## the reaction CH3CH2I* → C2H5* + I* on Ru(0001) precovered with 1.9 (MeCp) per nm², 1.59 nm² cell
optB88-vdW//rev-vdW-DF2 results
remark: the same calculation in rev-vdW-DF2 missed its lab check on clean surfaces' barriers; any barrier to entering the layer is left out; further bonds break past the saddle
transition-state level on the energy profile, with the gas-phase reactant as zero: -1.12 eV